crystal; space group; case; theory; remark; result
SrSn2F6; C2/c; holes in the valence band; r²SCAN + SOC; -; "Seebeck coefficient at 300 K and a carrier concentration of 1e+18 cm⁻³ 704 uV/K; Seebeck coefficient at 300 K and a carrier concentration of 1e+19 cm⁻³ 506 uV/K; Seebeck coefficient at 300 K and a carrier concentration of 1e+20 cm⁻³ 309 uV/K; Seebeck coefficient at 300 K and a carrier concentration of 1e+21 cm⁻³ 121 uV/K"
Ga3AlP4; I-42m; electrons; HSE06 + SOC; -; "Seebeck coefficient at 300 K and a carrier concentration of 1e+18 cm⁻³ -516 uV/K; Seebeck coefficient at 300 K and a carrier concentration of 1e+19 cm⁻³ -319 uV/K; Seebeck coefficient at 300 K and a carrier concentration of 1e+20 cm⁻³ -136 uV/K; Seebeck coefficient at 300 K and a carrier concentration of 1e+21 cm⁻³ -40 uV/K"
SrSiO3; Pm-3m; holes in the valence band; HSE06 + SOC; -; "Seebeck coefficient at 300 K and a carrier concentration of 1e+18 cm⁻³ 682 uV/K; Seebeck coefficient at 300 K and a carrier concentration of 1e+19 cm⁻³ 484 uV/K; Seebeck coefficient at 300 K and a carrier concentration of 1e+20 cm⁻³ 290 uV/K; Seebeck coefficient at 300 K and a carrier concentration of 1e+21 cm⁻³ 126 uV/K"
scheelite-type BaWO4; -; electrons as charge carriers; HSE06 + SOC; -; "Seebeck coefficient at 300 K and a carrier concentration of 1e+18 cm⁻³ -678 uV/K; Seebeck coefficient at 300 K and a carrier concentration of 1e+19 cm⁻³ -481 uV/K; Seebeck coefficient at 300 K and a carrier concentration of 1e+20 cm⁻³ -289 uV/K; Seebeck coefficient at 300 K and a carrier concentration of 1e+21 cm⁻³ -133 uV/K"
beta-Al2TiO5; -; electrons as charge carriers; r²SCAN + SOC; -; "Seebeck coefficient at 300 K and a carrier concentration of 1e+18 cm⁻³ -622 uV/K; Seebeck coefficient at 300 K and a carrier concentration of 1e+19 cm⁻³ -425 uV/K; Seebeck coefficient at 300 K and a carrier concentration of 1e+20 cm⁻³ -232 uV/K; Seebeck coefficient at 300 K and a carrier concentration of 1e+21 cm⁻³ -90 uV/K"
Cu2ZnSiTe2Se2; C2; electrons as charge carriers; r²SCAN + SOC; The undoped crystal's own electrons and holes change the coefficient by 10 μV/K or more up to 10¹⁸ per cm³ at 900 K, and the second set's often at heavier doping and lower temperature too. Those values hang on the gap, and on giving electrons and holes the same relaxation time. r2SCAN usually makes a gap too narrow. HSE06 gives these bands a gap of 1.24 eV; "Seebeck coefficient at 300 K and a carrier concentration of 1e+18 cm⁻³ -264 uV/K; Seebeck coefficient at 300 K and a carrier concentration of 1e+19 cm⁻³ -148 uV/K; Seebeck coefficient at 300 K and a carrier concentration of 1e+20 cm⁻³ -67 uV/K"
YNbPt2Sn2; Pmn21; electrons as charge carriers; HSE06 + SOC; -; "Seebeck coefficient at 300 K and a carrier concentration of 1e+18 cm⁻³ -527 uV/K; Seebeck coefficient at 300 K and a carrier concentration of 1e+19 cm⁻³ -331 uV/K; Seebeck coefficient at 300 K and a carrier concentration of 1e+20 cm⁻³ -154 uV/K; Seebeck coefficient at 300 K and a carrier concentration of 1e+21 cm⁻³ -52 uV/K"
AgZn2GaO4; I-42m; holes in the valence band; r²SCAN + SOC; The undoped crystal's own electrons and holes change the coefficient by 10 μV/K or more up to 10¹⁹ per cm³ at 600 K and up to 10²⁰ at 900 K, and the second set's often at heavier doping and lower temperature too. Those values, of which some even have their sign reversed, hang on the gap, and on giving electrons and holes the same relaxation time. r2SCAN usually makes a gap too narrow. HSE06 gives these bands a gap of 1.60 eV; "Seebeck coefficient at 300 K and a carrier concentration of 1e+18 cm⁻³ 750 uV/K; Seebeck coefficient at 300 K and a carrier concentration of 1e+19 cm⁻³ 554 uV/K; Seebeck coefficient at 300 K and a carrier concentration of 1e+20 cm⁻³ 358 uV/K; Seebeck coefficient at 300 K and a carrier concentration of 1e+21 cm⁻³ 179 uV/K"